Computed values

thermal ALD of Ru on Ru(0001) from RuH2(PF3)4, then O2, then NH3, doses: 10 Pa for 2 s then 100 Pa for 10 s then 100 Pa for 10 s, with 5 s purges by a mean-field microkinetic model on rev-vdW-DF2 (worse than guessing on published processes) (remark: this model missed its lab check; unlimited, CVD-like growth from an endless supply of gas, with solid RuO2 favoured) -> net Ru growth per cycle (100 °C) 0.31 atoms/nm²